the orthorhombic Cu3InBi2(021) surface (space group Cmcm) was studied in PET-MAD, on structures that it relaxed and DFT didn't (remark: on (021), nearest to Cu), where its dissociative adsorption barrier of gas-phase H2 (MLIP, on MLIP-relaxed structures) equals 0.70 eV, its transition-state energy ETS for dissociative adsorption of H2 (ML force field for both relaxation and energies) equals 0.70 eV and its dissociative adsorption energy of H2 with fragments on neighboring sites, relaxed and evaluated with a machine-learned potential equals 0.25 eV.
Within DFT-HSE06, trigonal Rb24La7BiSb16O48 (space group P-3m1) is found to have a theoretical VBM–CBM gap of 3.81 eV.
the monoclinic Zn16Si16CSb31(310) surface (space group C2) was studied in DFT-r2SCAN, where its specific surface energy equals 0.68 J m⁻².
Interstitial C in BaCaSi (space group Pnma) was studied in r²SCAN, against HSE06's band edges, where its donor level below the CBM equals 0.18 eV, its EA − EV equals 0.49 eV and its deepest defect level measured from the nearest band edge equals 0.18 eV.
Within r²SCAN+rVV10, the trigonal Pd2AuTe6(2-1-11) surface (space group P-31m) is found to have a work function of 5.14 eV.
Nb4AlC2 (space group P63/mmc) was studied in DFT-PBEsol, where its E_f equals -0.57 eV per atom.
Within DFT-PBEsol, cubic MoZn7 (space group Fm-3m) is found to have a volume per atom of 14.1 Å3/atom.
orthorhombic CdSnN2 (space group Pna2_1) was studied in DFT-r2SCAN, where its theoretical direct band gap equals 0.15 eV.
Within the study of adsorption in HSE06 (starting from r²SCAN's structures), the rhombohedral CsMo6Se7(10-11) surface (space group R-3) (remark: at this coverage) is found to have a HSE06 adsorption energy of H of 0.02 eV, an OH adsorption energy (HSE06) of 0.388 eV and a difference in adsorption energy (H minus OH) at the HSE06 level of -0.37 eV.
monoclinic Ag2MgSnS4 (space group Pc) was studied in G0W0@r²SCAN (with r²SCAN's spin-orbit coupling added), where its theoretical minimum direct band gap (G0W0+SOC) equals 2.27 eV and its theoretical minimum direct gap minus fundamental gap from G0W0 with spin-orbit coupling equals 0.00 eV.
monoclinic CdAl4As4S (space group Cm) was studied in r²SCAN+rVV10, where its volume per atom equals 23.0 Å3/atom.
the cubic Sc6In2O(100) surface (space group Fm-3m) was studied in RPBE (remark: on the Sc4O side of (100), next to Sc), where its RPBE energy barrier for dissociative chemisorption of NH3(g) equals 0.09 eV, its RPBE activation energy for NH3* dissociation equals 0.76 eV, its DFT-RPBE transition state energy for dissociative chemisorption of NH3 equals 0.086 eV and its dissociative chemisorption energy of NH3 with fragments on neighbouring sites at the RPBE level equals -2.39 eV.
triclinic Ba3Ga4O9 (space group P-1) was studied in HSE06 with spin-orbit coupling where it matters, over all directions, where its electron effective mass m* equals 0.39 m₀.
the orthorhombic ReRu6Ga5(010) surface (space group Cmmm) was studied in RPBE (remark: on (010), nearest to Ru), where its RPBE energy barrier for dissociative chemisorption of H2(g) equals 0.08 eV, its RPBE activation energy for H2* dissociation equals 0.03 eV, its DFT-RPBE transition state energy for dissociative chemisorption of H2 equals -0.43 eV and its dissociative chemisorption energy of H2 with fragments on neighbouring sites at the RPBE level equals -0.46 eV.
hexagonal Y3GaN2 (space group P6_3/mmc) was studied in DFT-r2SCAN, where its equilibrium crystal shape (ECS) elongation equals 1.52, its Wulff shape flatness equals 1, its percentage of total facet area from the dominant form in the equilibrium morphology equals 54 %, its mean surface energy of the equilibrium morphology equals 1.25 J m⁻², its 5 nm particle formation energy equals -1.260 eV per atom and its Wulff crystal sphericity equals 0.92.
Within DFT-r2SCAN, the orthorhombic V4GaC2(130) surface (space group Cmcm) (remark: on (130), O next to V, H to Ga and V) is found to have an activation barrier Ea for H2O(ads) dissociation calculated with the r2SCAN functional of 0.43 eV, an adsorption energy ΔE_ads of H2O dissociated into neighboring fragments, calculated with r2SCAN of -2.18 eV and an energy of the H2O dissociation transition state with the r2SCAN functional of -0.418 eV.
Within r²SCAN+U, orthorhombic Ga2VO4 (space group Imma) is found to have a shear modulus of 83 GPa and a Young modulus of 219 GPa.
Within DFT-HSE06, Sr8Mn4Ge7SiO4S24 (space group Cm) is found to have a bandgap calculated with spin–orbit coupling (SOC) of 3.52 eV.
Within DFT-HSE06, monoclinic Ba2ZnO3 (space group C2/c) is found to have a theoretical direct band gap of 4.42 eV.
Within r²SCAN+rVV10, monoclinic Lu2GeO5 (space group C2/c) is found to have a bulk modulus B of 80 GPa.
KLiF2 (space group P4/nmm) was studied in DFT-r2SCAN, where its E_f equals -3.04 eV per atom.
Cs2AuZn (space group R3m) was studied in rev-vdW-DF2, where its theoretical VBM–CBM gap equals 0.00 eV.
Within r²SCAN+U+rVV10, the (331) surface of Ba2NiWO6 (space group Fm-3m) (remark: may be polar) is found to have a specific surface energy of 1.47 J m⁻².
Within DFT-r2SCAN, triclinic Pd13Se2 (space group P-1) is found to have a bulk modulus B of 139 GPa.
Within DFT-r2SCAN, rhombohedral In5Bi (space group R32) is found to have a net magnetization of 0.00 Bohr magnetons per atom.
Sb2OS2 (space group P4/nmm) was studied in r²SCAN+rVV10, where its exfoliation energy (E_exf) equals 31.6 meV/Å², its IP of the freestanding monolayer equals 4.553 eV, its areal magnetization of an isolated monolayer equals 0 μB per nm², its theoretical ΔE (lowest direct gap − fundamental gap, free-standing 1L) equals 0.07 eV and its theoretical band gap increase from bulk to freestanding monolayer equals 0.09 eV.
Within G0W0@r²SCAN (with r²SCAN's spin-orbit coupling added), Wadsley–Roth Nb12WO33 is found to have a theoretical minimum direct band gap (G0W0+SOC) of 3.79 eV and a theoretical minimum direct gap minus fundamental gap from G0W0 with spin-orbit coupling of 0.18 eV.
Within r²SCAN+rVV10, the orthorhombic Pb23MgO24(010) surface (space group Amm2) is found to have a specific surface energy of 0.69 J m⁻².
AlAsO3 (space group R-3) (scheme: MBD-FI, parts: layers) was studied in HSE06+TS (on r²SCAN+D4's structures), where its interlayer binding energy at the HSE06+TS level equals 21.33 meV/Å².
the orthorhombic Sc2Ti3Ge4(010) surface (space group Pnma) was studied in DFT-r2SCAN, where its work function equals 4.84 eV.
The (100) surface of wurtzite-derived Zn2SbN3 (space group Cmc21) was studied in r²SCAN+rVV10, where its specific surface energy equals 1.42 J m⁻².
Within DFT-r2SCAN, a neutral O vacancy in NiIrO4 (space group Cmmm) (O-rich) is found to have an energy of formation of 2.50 eV.